Simulation summary

r2SCAN ΔSCF on r2SCAN+rVV10 geometries run on (101)-oriented α-cristobalite SiO2 with surface concentrations of 2.4 × 10¹⁴ OSi(CH3)3/cm² and 2.4 × 10¹⁴ OH/cm², Sn atom (bonded to 4 Cl, and to O of the surface) of intact adsorbed SnCl4, coverage 0.61 per nm² (remark: not checked against measurements; one of several forms of this termination) finished: Sn 3d5/2 binding-energy shift excluding final-state relaxation, relative to Sn coordinated to 4 Cl in gaseous SnCl4 = -0.82 eV